Simulation summary

mBEEF run on orthorhombic HfWSi (Pnma, no. 62) finished: average DOS within approximately ±0.4 eV of the Fermi level = 0.391 states/eV per atom